Computed values

| Compound | Space group | System | Functional | Remark | Formation enthalpy [eV] |
|---|---|---|---|---|---|
| MnS₂ | - | neutral sulfur-site vacancy in a sheet, supercell of 36 atoms, under manganese-rich conditions | mBEEF | doubtful: it includes the strain energy of another functional's geometry | 0.05 |
| Hf2SnS3Se3 | P3m1 | neutral Se-on-S antisite (site 1 of 3), 63-atom cell, from the pure elements | HSE06+D3(BJ) | doubtful: it includes the strain energy of another functional's geometry | 0.43 |
| ScCuIn | #157 | neutral copper-site vacancy (next to 6 In and 3 Sc), supercell size: 27 atoms, reference: pure elements | PET-MAD-S 1.6 (machine-learned potential) | - | 0.15 |
| TaNb₇N₄ | #156 | neutral niobium-on-tantalum antisite defect, supercell size: 48 atoms, reference: pure elements | HSE06 | doubtful: it includes the strain energy of another functional's geometry | -0.03 |
| CdZn₅S₂Se₄ | #156 | neutral sulfur-site vacancy (next to 3 Cd and 1 Zn), supercell size: 36 atoms, reference: pure elements | r2SCAN | - | 2.66 |
| In₂NAs | #1 | neutral nitrogen-site vacancy (site 3 of 3), supercell size: 24 atoms, reference: pure elements | HSE06 | doubtful: it includes the strain energy of another functional's geometry | 0.46 |
| CuO | #87 | neutral hydrogen interstitial defect, supercell of 32 atoms, under oxygen-rich conditions | HSE06 | doubtful: it includes the strain energy of another functional's geometry | -0.57 |
| AuBiO₂ | #12 | neutral bismuth-on-gold antisite defect (site 2 of 2), supercell size: 32 atoms, reference: pure elements | SevenNet-l3i5 (machine-learned potential) | - | -0.35 |
| YPt₂Cu₂ | #139 | neutral platinum-site vacancy, supercell size: 25 atoms, reference: pure elements | PBEsol | - | 1.61 |
| Ni₂TlSe₂ | #139 | neutral selenium-on-thallium antisite defect, supercell size: 25 atoms, reference: pure elements | r2SCAN | - | 1.42 |
| Ca2PdH4 | I4/mmm | neutral Ca vacancy, 35-atom cell, from the pure elements | r2SCAN | - | 5.92 |
| Ta2Nb2W7Mo | P3m1 | neutral Nb vacancy (14-fold site), 36-atom cell, from the pure elements | PBEsol | - | 4.41 |